Formula & Case & Method & Remark & In 1s binding energy shift in the initial-state approximation, relative to the In mean in the pristine film [eV] & Initial-state ΔBE(In 1s) vs. the same atom without the defect [eV] \\
\hline
a-InGaZnO4 (cooling rate 270 K/ps) & In atom (bonded to 5 O; 3.42 Å from the defect) at interstitial H (charge -1; as a hydroxyl; nearest metals Ga at 2.2 Å, In at 2.6 Å, In at 2.6 Å, Zn at 2.9 Å and In at 3.4 Å) & r²SCAN & not checked against measurements; a learned potential made the glass; it may ionize in a larger cell; metals trap two of the electrons, and in HSE06 such forms are almost never as stable as charge +1; without the cell's charged background, about 0.2 eV higher per unit of positive charge; with the core hole its sign may differ & 0.04 & 0.03 \\
amorphous In-Ga-Zn oxide (In:Ga:Zn = 4:2:3) & In atom (neighbours O at 2.09, 2.18, 2.22, 2.27 and 2.43 Å; H at 1.80 Å; nearest metal In at 3.08 Å; 1.8 Å from the defect) at an O vacancy holding two H (charge +2; as one H on metal and a hydroxyl; the missing O was bonded to 3 In; nearest metals In at 2.1 Å, In at 2.5 Å, Zn at 2.8 Å, In at 2.9 Å and Zn at 3.4 Å) & r²SCAN & not checked against measurements; a learned potential made the glass; without the cell's charged background, about 0.2 eV higher per unit of positive charge; with the core hole its sign may differ & 0.25 & 0.67 \\
a-In–Ga–Zn–O with cation ratio In:Ga:Zn = 2:1:1 & In atom (bonded to 5 O; to 6 O without the defect; 3.41 Å from the defect) at an O vacancy holding one H (charge -1; as H on metal; the missing O was bonded to 2 In and 1 Ga; nearest metals In at 1.9 Å, Ga at 2.1 Å, In at 2.3 Å, Zn at 2.7 Å and Zn at 3.2 Å) & r²SCAN & not checked against measurements; a learned potential made the glass; it may ionize in a larger cell; metals trap two of the electrons, and in HSE06 such forms are almost never as stable as charge +1; without the cell's charged background, about 0.2 eV higher per unit of positive charge; with the core hole its sign may differ & 0.27 & 0.08 \\
In2O3 with an amorphous structure & In atom (bonded to 6 O; 3.41 Å from the defect) at interstitial H (charge +1; as a hydroxyl; nearest metals In at 2.6 Å, In at 2.6 Å, In at 2.7 Å, In at 3.1 Å and In at 3.3 Å) & r²SCAN & not checked against measurements; a learned potential made the glass; without the cell's charged background, about 0.2 eV higher per unit of positive charge; with the core hole its sign may differ & 0.12 & 0.15 \\
amorphous indium-gallium oxide (3:1 In:Ga) & In atom (bonded to 6 O; 3.21 Å from the defect) at interstitial H (charge -1; as a hydroxyl; nearest metals Ga at 2.5 Å, Ga at 2.5 Å, In at 2.5 Å, In at 2.6 Å and In at 2.7 Å) & r²SCAN & not checked against measurements; a learned potential made the glass; metals trap two of the electrons, and in HSE06 such forms are almost never as stable as charge +1; without the cell's charged background, about 0.2 eV higher per unit of positive charge; with the core hole its sign may differ & 0.32 & 0.24 \\
amorphous indium-zinc oxide (1:2 In:Zn) & In atom (with a share of the trapped electrons; neighbours O at 2.09, 2.30 and 2.31 Å; nearest metal Zn at 2.66 Å; 1.48 Å from the defect) at an O vacancy (charge 0; the missing O was bonded to 2 In and 2 Zn; nearest metals In at 1.5 Å, Zn at 1.9 Å, In at 2.6 Å, Zn at 3.0 Å and Zn at 3.0 Å) & r²SCAN & not checked against measurements; a learned potential made the glass; with the core hole its sign may differ & 0.69 & 0.46 \\
amorphous In-Ga-Zn oxide (In:Ga:Zn = 3:1:1) & In atom (bonded to 5 O; 3.63 Å from the defect) at interstitial H (charge -1; as a hydroxyl; nearest metals In at 2.7 Å, In at 2.7 Å, In at 2.9 Å, In at 3.0 Å and Ga at 3.0 Å) & r²SCAN & not checked against measurements; a learned potential made the glass; metals trap two of the electrons, and in HSE06 such forms are almost never as stable as charge +1; without the cell's charged background, about 0.2 eV higher per unit of positive charge; with the core hole its sign may differ & 0.20 & 0.02 \\
a-In–Ga–Zn–O with cation ratio In:Ga:Zn = 4:1:1 & In atom (bonded to 5 O and 1 H; to 6 O without the defect; 1.84 Å from the defect) at an O vacancy holding one H (charge -1; as H on metal; the missing O was bonded to 1 In and 2 Ga; nearest metals Zn at 1.7 Å, In at 1.8 Å, In at 2.3 Å, In at 2.4 Å and Ga at 3.5 Å) & r²SCAN & not checked against measurements; a learned potential made the glass; metals trap two of the electrons, and in HSE06 such forms are almost never as stable as charge +1; without the cell's charged background, about 0.2 eV higher per unit of positive charge; with the core hole its sign may differ & 0.14 & -0.04 \\